First-principles data

PBEsol run on InGaPAs [P-4m2], Sb-for-P substitution (next to 4 In), on 1 of 8 sublattice sites finished: substitution energy = 0.71 eV